Computed values

At the (RPA+rSE)@PBEsol//r2SCAN+rVV10 level, the reaction 1/2 H2(g) → H(surface) on clean InP(110) surface after uptake of 10.9 H atoms/nm² (A = 1.47 nm² per surface cell) (remark: r2SCAN+rVV10 missed its lab check on metals; a rebuilt layer, which a real surface needn't reach) shows an integral reaction energy at this coverage, averaged from zero coverage of -0.04 eV. According to RPBE//r2SCAN+rVV10, the reaction 1/2 F2(g) → F(surface) on initially bare Au(111), after adsorbing 4.6 F per nm² (0.87 nm² cell) (remark: r2SCAN+rVV10 missed its lab check) has an integral reaction energy at this coverage, averaged from zero coverage of -1.29 eV and a mean reaction energy between 3.4 nm⁻² and this coverage of -1.21 eV. According to HSE06//r2SCAN+rVV10, the reaction OH(surface) + 1/2 F2(g) → F(surface) + 1/2 O2(g) + 1/2 H2(g) on SrO-terminated, hydroxylated and reconstructed tetragonal SrTiO3(001) surface with two-Sr-bridging OH and lattice OH, after exchanging 6.6 OH per nm² for F (A = 1.21 nm² per surface cell) (remark: not checked against measurements) has an integral reaction energy at this coverage, averaged from zero coverage of -0.94 eV. According to r2SCAN+rVV10, the reaction H2O(g) → O(surface) + H2(g) on O adsorbed on clean Rh(111), coverage 8.0 nm⁻² (A = 0.75 nm² per surface cell) (remark: this method missed its lab check; r2SCAN+rVV10's magnetism here may be an artefact) has an integral reaction energy at this coverage, averaged from zero coverage of 0.48 eV. According to r2SCAN+rVV10, the reaction H(surface) + HF(g) → F(surface) + H2(g) on H-capped Ge(100)-(2×1) dimer surface, one H per dimer atom, after F substitution of 6.3 H per square nanometre (A = 1.28 nm² per surface cell) (remark: this method missed its lab check on metals) has an integral reaction energy at this coverage, averaged from zero coverage of -0.28 eV and a mean reaction energy between 4.7 nm⁻² and this coverage of -0.16 eV. At the r2SCAN+rVV10 level, the reaction HCl(g) → HCl(surface, split or whole) on 4H-SiC(0001), with one H on each top Si atom, after adsorbing 3.1 HCl per nm² (0.98 nm² cell) (remark: this method missed its lab check on metals; a rebuilt layer, which a real surface needn't reach; on the hexagonally stacked one of this polytype's two terraces) shows an integral reaction energy at this coverage, averaged from zero coverage of -0.64 eV and a mean reaction energy between 2.0 nm⁻² and this coverage of -0.72 eV. According to RPBE//r2SCAN+rVV10, the reaction 1/2 F2(g) → F(surface) on rearranged form of bare C54-TiSi2(001), after adsorbing 11.5 F per nm² (1.57 nm² cell) (remark: not checked against measurements; a rebuilt layer, which a real surface needn't reach) has an integral reaction energy at this coverage, averaged from zero coverage of -3.84 eV and a mean reaction energy between 7.7 nm⁻² and this coverage of -3.77 eV. According to rev-vdW-DF2//r2SCAN+rVV10, the reaction Br(g) → Br(surface) on clean (2×2) adatom-reconstructed Si(111) surface, with rest atoms, after uptake of 7.8 Br atoms/nm² (A = 1.53 nm² per surface cell) (remark: r2SCAN+rVV10 missed its lab check on metals; a rebuilt layer, which a real surface needn't reach) has an integral reaction energy at this coverage, averaged from zero coverage of -3.37 eV.